compound, symmetry, case, method, remark, result
Ca2MgCdAs2Te, R3m, neutral vacancy on the Te sublattice, r2SCAN+rVV10, -, total magnetic moment difference (cell with one vacancy minus perfect cell) 0.00 Bohr magnetons
MgNb3O6, P6322, -, r2SCAN, -, bulk modulus B 144 GPa
NaSi19C18H15, P1, -, r2SCAN, -, net magnetic moment μ 0.0 μ_B/atom
CsAlAs2S5, P1, (01-1)-oriented surface, r2SCAN, perhaps lowered by a distortion, surface energy σ 0.4 J/m²
MnZn5In11AlSn6Sb24, P1, -, r2SCAN, -, ρ_calc 5.52 g/cc; signed distance to the hull of all other phases (positive above) 13 meV atom⁻¹; E_coh 2.69 eV atom⁻¹
Al4Ge3O12, P21212, -, r2SCAN, -, bulk modulus B 175 GPa
Mg3W2O8(O2), C2/c, -, r2SCAN+U, -, mean atomic volume 11 A^3/atom
RhTe2, Pa-3, (100) surface, RPBE, -, hydrogen adsorption energy calculated with the RPBE functional -0.05 eV
Tc3Co, Pmmn, (012) surface, r2SCAN, -, surface energy σ 3.0 J/m²
Ti2TaC3, P-3m1, -, r2SCAN, -, mean atomic volume 10 A^3/atom
Y3AuO6, P-1, neutral vacancy on the O sublattice, r2SCAN with the RPA's correction, -, formation energy of a neutral O vacancy including the random phase approximation correction 2.70 eV
Ho2ScHfRe4Os4, P3m1, (10-13)-oriented surface, r2SCAN, -, surface energy σ 2.5 J/m²
ZrGa3, I4/mmm, -, r2SCAN, -, bulk modulus B 105 GPa
CaCo2Pt2, I4/mmm, (101)-oriented surface, r2SCAN, -, work function φ 2.9 eV
CoV3O9, C2/c, -, r2SCAN, -, mean atomic volume 14 A^3/atom
RbLa4InTe4, C2/m, (10-2) surface, r2SCAN+rVV10, -, surface energy σ 0.6 J/m²
PbAl2O4, Cmcm, -, r2SCAN, -, bulk modulus B 95 GPa
LiZr3Pd2N, Fd-3m, -, "PBEsol, with faces that a learned potential relaxed and DFT didn't", -, "nanoparticle formation energy ΔEf at a size of 5 nm, using slab models relaxed only with a machine-learned interatomic potential -0.734 eV atom⁻¹"
CuC2N3, Cmcm, -, HSE06, -, calculated energy gap 3.4 eV
Ba2ScInTeSe4, Cmc21, -, HSE06, -, calculated energy gap 1.4 eV
Li2PbW3O12, C2/c, -, r2SCAN+U, -, bulk modulus B 61 GPa
SrTa2O4, Pbcm, -, HSE06, -, net magnetic moment μ 0.0 μ_B/atom
TiV19O20, I4, -, r2SCAN+U, -, ρ_calc 5.46 g/cc; signed distance to the hull of all other phases (positive above) 36 meV atom⁻¹
ordered Cs0.5Rb0.5F, Pnma, (101)-oriented surface, r2SCAN, -, surface energy σ 0.3 J/m²